zinc-blende GaAs in F-43m, interstitial Au, charge +1, atom: Au with 3 Ga at 2.54 to 2.56 Å and 3 As at 2.55 Å, part of the defect | PBEsol ΔSCF on r2SCAN geometries (remark: such values missed their lab check, which had only other elements; one k-point can split like atoms by about 0.3 eV; the frozen core may make Au's shifts too large) | Au 4f core-level binding energy shift relative to substitutional Au on the Ga site in charge state -2 2.16 eV